Calculated properties

When titanium-site silver (site 2 of 3) in Al2WTi3C2 (P3m1) (1/12 substitution) is calculated with HSE06, the substitution energy E_sub is 4.4 eV.

When Cu substituting for Zn in AgZn2InTe4 (I-42m) (1 in 8) is calculated with r2SCAN+SOC (remark: doubtful: it includes the strain energy of another functional's geometry), the substitution energy E_sub is 1.0 eV.

We ran LDA on oxygen-site chlorine in MoOBr4 (I4) (1/5 substitution) (remark: doubtful: it includes the strain energy of another functional's geometry) and found that its substitution energy E_sub is 2.2 eV.

When Hf substituting for Y (15-fold site) in Y5As3 (P63/mcm) (1 in 20) is calculated with SG4 (remark: doubtful: it includes the strain energy of another functional's geometry), the substitution energy E_sub is 1.0 eV.

When chromium-site iron in GaCo2Cr (Fm-3m) (1/8 substitution) is calculated with r2SCAN, the substitution energy E_sub is -0.7 eV.

We ran LDA on carbon-site nitrogen (next to 6 Ti) in ordered Zr0.5Ti1.5C (P-3m1) (1/12 substitution) (remark: doubtful: it includes the strain energy of another functional's geometry) and found that its substitution energy E_sub is -2.9 eV.

When F substituting for N in TiZrCN (R3m) (1 in 7) is calculated with PBEsol, the substitution energy E_sub is -0.7 eV.

When Lu substituting for Sr in Sr2VNbO6 (C2/m) (1 in 6) is calculated with PBEsol, the substitution energy E_sub is 0.7 eV.

We ran r2SCAN on molybdenum-site tantalum (site 1 of 2) in tetragonal gadolinium molybdate (1/6 substitution) and found that its substitution energy E_sub is 0.5 eV.

We ran r2SCAN on thallium-site indium in NbTlBa2O6 (I4/m) (1/4 substitution) and found that its substitution energy E_sub is -2.9 eV.

We ran SG4 on Si substituting for C in Ti2TlC (P63/mmc) (1 in 8) and found that its substitution energy E_sub is 2.8 eV.

We ran TM on hafnium-site yttrium in a sheet of Hf3S4Se2 (1/12 substitution) (remark: doubtful: it includes the strain energy of another functional's geometry) and found that its substitution energy E_sub is 0.2 eV.

We ran PBEsol on phosphorus-site sulfur (site 2 of 5) in In6P5As (Pm) (1/10 substitution) and found that its substitution energy E_sub is 0.0 eV.

We ran HSE06 on Ge substituting for In (next to 1 P and 3 Sb) in In2Al3P3Sb2 (R3m) (1 in 8) and found that its substitution energy E_sub is 0.9 eV.

When nickel-site palladium in Zn2NiSc3 (C2/m) (1/4 substitution) is calculated with r2SCAN, the substitution energy E_sub is -0.9 eV.

We ran PBEsol on silicon-site gallium (site 3 of 5) in Ge2Si5C5 (P3m1) (1/20 substitution) and found that its substitution energy E_sub is -0.2 eV.

When Ge substituting for As in Pt5NiAs (Pmmm) (1 in 4) is calculated with HSE06 (remark: doubtful: the run may have ended in a false, metastable or unconverged electronic or spin state), the substitution energy E_sub is -1.1 eV.

When antimony-site arsenic in ordered Ga0.5Al0.5Sb (C222) (1/16 substitution) is calculated with PET-OMat-S (machine-learned potential), the substitution energy E_sub is -0.1 eV.

When Mg substituting for Ca in Ca2PdCuP2 (P-6m2) (1 in 18) is calculated with r2SCAN (remark: doubtful), the substitution energy E_sub is 1.8 eV.

When barium-site strontium (9-fold site) in Hf2Ba3O7 (I4/mmm) (1/6 substitution) is calculated with MACE-MPA-0 (machine-learned potential), the substitution energy E_sub is 0.0 eV.

When titanium-site zinc in r-Al2Ti (1/8 substitution) is calculated with HSE06, the substitution energy E_sub is 1.8 eV.

When niobium-site barium in niobium tetratelluride (C2/c) (1/6 substitution) is calculated with AM05 (remark: doubtful: it includes the strain energy of another functional's geometry), the substitution energy E_sub is -0.2 eV.

We ran SevenNet-l3i5 (machine-learned potential) on gallium-site germanium (site 8 of 8) in ordered GaAs0.5Sb0.5 (P1) (1/16 substitution) and found that its substitution energy E_sub is 0.8 eV.

When tellurium-site germanium in chalcopyrite copper gallium ditelluride (1/16 substitution) is calculated with PBEsol, the substitution energy E_sub is 1.3 eV.